Calculated properties

Task: estimate the r²SCAN result for Al2Tl4Mg3 [No. 12].
Answer: mean bond length at the Mg site for 14-fold coordination 3.319 angstrom

Task: estimate the PBEsol result for Cu8HgMgP4 [No. 12].
Answer: mean bond length at the Mg site for 14-fold coordination 3.108 angstrom and mean bond length at the Hg site for 14-fold coordination 3.120 angstrom